[r2SCAN+rVV10] bare Mo(110) slab, surface Mo atom (bonded to 10 Mo, and to Al of the adsorbate; 0.1 Å above the adsorbate-free surface's top heavy atom; one of 2 alike) beside intact adsorbed AlMe2Cl, coverage 0.89 per nm² (remark: at best metastable, as a reacted form is lower): shortest bond length Mo-Mo = 2.70 Å, longest bond length Mo-Mo = 3.24 Å, bond length Mo-Al (to the adsorbate) = 2.72 Å